Calculated properties

With DFT-r2SCAN, we obtain for Ni2B (space group I4/mcm) (+2.4% uniaxial strain along [001]) a minimum optical phonon frequency ω_min at the Γ point (imaginary modes negative) of 135.4 1/cm. With SevenNet-0 (machine-learned potential), we obtain for V3Ta2WC6 (space group P4mm) a minimum optical phonon frequency ω_min at the Γ point (imaginary modes negative) of 37.80 1/cm. With DFT-PBEsol, we obtain for Fr2Ga2As2O (space group C2/m) a minimum optical phonon frequency ω_min at the Γ point (imaginary modes negative) of 38.58 1/cm. Calculations on Cu2GeS2Te (space group Imm2) (+2% uniaxial strain along [010]) with DFT-PBEsol yield a minimum optical phonon frequency ω_min at the Γ point (imaginary modes negative) of 66.07 1/cm. With DFT-PBEsol, we obtain for NaFeO3 (space group R-3c) (remark: not the ground state) a minimum optical phonon frequency ω_min at the Γ point (imaginary modes negative) of -270.6 1/cm. With rVV10, we obtain for WTlOBr4 (space group C2/m) (-0.8% biaxial strain in the (100) plane) a minimum optical phonon frequency ω_min at the Γ point (imaginary modes negative) of 35.91 1/cm. With DFT-PBEsol, we obtain for La3YBi4 (space group Cmmm) a minimum optical phonon frequency ω_min at the Γ point (imaginary modes negative) of 46.56 1/cm. Calculations on TiBr2 (space group R3m) (on the lattice of TiCl2) with optB88-vdW yield a minimum optical phonon frequency ω_min at the Γ point (imaginary modes negative) of 141.7 1/cm. With DFT-r2SCAN, we obtain for NbPt (space group Pmma) (-0.8% uniaxial strain along [001]) a minimum optical phonon frequency ω_min at the Γ point (imaginary modes negative) of 81.29 1/cm. Calculations on FeCo4Zn3 (space group P4/mmm) with MACE-MPA-0 (machine-learned potential) yield a minimum optical phonon frequency ω_min at the Γ point (imaginary modes negative) of 100.6 1/cm. Calculations on SrCdCu4O6 (space group Pmm2) (+3.6% biaxial strain in the (001) plane) with MACE-MPA-0 (machine-learned potential) yield a minimum optical phonon frequency ω_min at the Γ point (imaginary modes negative) of 48.41 1/cm. Calculations on Cd4HgS3Te2 (space group R3m) (+4.5% shear strain between [11-20] and [1-100]) with DFT-r2SCAN yield a minimum optical phonon frequency ω_min at the Γ point (imaginary modes negative) of 19.60 1/cm. Calculations on Ti2Pt2PbSi (space group P-4m2) with DFT-PBEsol yield a minimum optical phonon frequency ω_min at the Γ point (imaginary modes negative) of 89.46 1/cm. With MACE-MPA-0 (machine-learned potential), we obtain for GaPd2Cu (space group Fm-3m) a minimum optical phonon frequency ω_min at the Γ point (imaginary modes negative) of 126.2 1/cm. Calculations on NaBiSTe (space group R3m) with DFT-PBEsol yield a minimum optical phonon frequency ω_min at the Γ point (imaginary modes negative) of 80.00 1/cm. Calculations on Ru8Ga (space group I4/mmm) (on the lattice of Cu8Ga) with DFT-r2SCAN yield a minimum optical phonon frequency ω_min at the Γ point (imaginary modes negative) of 188.4 1/cm.